DFT results

Within RPBE ΔSCF on r2SCAN+rVV10 geometries, an F atom (in F5W; bonded to W; F-W 1.83 Å; one of 2 alike) of the adsorbed product of the step WF6 → WF5* + F* on Ru(0001), with a quarter layer of O in hcp hollows (2×2) (coverage 0.99 per nm²) (remark: not checked against measurements; the product may have lower forms) is found to have a F 1s binding energy shift relative to F bonded to W in gas-phase WF6 (work function of the adsorbate-free surface added) of -3.22 eV. An F atom (in F4S; bonded to S; F-S 1.63 Å) of reacted SF6 (split into F4S (on La) and 2 × F (on La)) on bare hexagonal La2O3(0001) (coverage 0.83 per nm²) was studied in r2SCAN ΔSCF on r2SCAN+rVV10 geometries (remark: not checked against measurements; other products may be lower; a little less sure, as it converged slowly), where its F 1s binding energy minus that of F bonded to S in gaseous SF6 equals -3.17 eV and its F 1s BE shift due to final-state effects, referenced to F bound to S in SF6 vapor equals -1.92 eV. An F atom (in F5W; bonded to W; F-W 1.88 Å) of the adsorbed product of the step WF6 → WF5* + F* on Al(111) (clean surface) (coverage 0.91 per nm²) was studied in RPBE ΔSCF on r2SCAN+rVV10 geometries (remark: not checked against measurements; the product may have lower forms), where its F 1s binding energy shift relative to F bonded to W in gas-phase WF6 (work function of the adsorbate-free surface added) equals -5.30 eV. A vacancy of F next to a vacancy of F in CaF2 (Fm-3m) (charge 0, atom: F with 4 Ca at 2.33 to 2.41 Å, 2.6 Å from the defect) was studied in PBEsol ΔSCF on r2SCAN geometries (remark: such values missed their lab check, which had only other elements; less sure, as charge may have moved towards the hole), where its F 1s core-level binding energy shift from the defect-free crystal equals -0.24 eV.